- OsBa2H6 (Fm-3m, cubic), neutral point defect V(H), supercell size: 36 atoms: r2SCAN meta-GGA net spin moment of the cell 1 μB, largest spin moment on one atom 0.266 μB
- HfAgScS4 (Imma, orthorhombic): r2SCAN meta-GGA hole mass (harmonic mean over directions) 0.407 m_e
- (11-20)-oriented CsNiCl3-type CoRbCl3 surface, d_slab = 13.8 Å: HISS (remark: doubtful: this k-mesh is coarse for a metal) electron affinity 2.91 eV
- SnRb2Br2Cl4 (I4/mmm, tetragonal): OFR2 (remark: doubtful) hole mass (harmonic mean over directions) 1.233 m_e